DFT results

Task: estimate the r²SCAN result for SrCoNi (Imma).
Answer: Ni 3d orbital occupancy per atom 9.0, mean energy of the filled nickel 3d states measured from the Fermi level -1.59 eV, Co 3d orbital occupancy per atom 7.8 and mean energy of the filled cobalt 3d states measured from the Fermi level -2.26 eV

Task: estimate the r²SCAN result for cryolite-type Na3CuF6 (P21/c).
Answer: magnetisation μ_0M 0.20 T

Task: estimate the r²SCAN result for MnAl₃ (P4₂/mnm).
Answer: largest local spin moment inside an integration sphere 1.95 μB, average spin splitting in the highest 1 eV of occupied states 0.088 eV, splitting between spin-up and spin-down bands averaged over the bottom 1 eV of empty states 0.072 eV, max. current spin polarization P_max 7 % and energy of the lowest competing magnetic order relative to the lowest altermagnetic order 33 meV per magnetic atom

Task: estimate the r²SCAN result for Ag₅Au₃ (I4̄m2).
Answer: real part of the relative permittivity at 633 nm -16 and imaginary dielectric function ε_2(633 nm) 2.1